Cs2CdHgF6 (Fm-3m) was studied in LDA (remark: doubtful: it includes the strain energy of another functional's geometry), where its mixing enthalpy with respect to Pm3̄m CsHgF₃ and Pm3̄m CsCdF₃ equals 1.413 meV/atom.